First-principles data

- CrTiCN in #160, (0001) in-plane biaxial strain of -2%: DFT (PBEsol) (remark: doubtful) maximum site-projected spin moment 0.866 μB